DFT results

Y3Rh2Ag [P4/mmm, #123], (101) surface, 9.7 Å film
functional: PBEsol
WF: 3.44 eV